Calculations on gaseous Ru(C4H6)(CO)3 (name: (butadiene)tricarbonylruthenium) with ωB97M-V//ωB97X-D3(BJ) yield a ΔE_relax (cation, neutral geometry → cation geometry) of -0.75 eV.
Calculations on gaseous ZnMe(SH) (name: methyl(sulfanyl)zinc) with ωB97M-V//ωB97X-D3(BJ) yield a ΔE_relax (cation, neutral geometry → cation geometry) of -0.15 eV.
Calculations on gaseous ZrF4(NH3) (name: amminetetrafluorozirconium) with ωB97M-V//ωB97X-D3(BJ) yield a cation ΔE_relax (neutral geometry → loosely bound fragments) of -2.40 eV.
Calculations on gaseous HfF(NMe2)3 (name: tris(dimethylamido)fluorohafnium) with ωB97M-V//ωB97X-D3(BJ) yield a ΔE_relax (cation, neutral geometry → cation geometry) of -0.77 eV.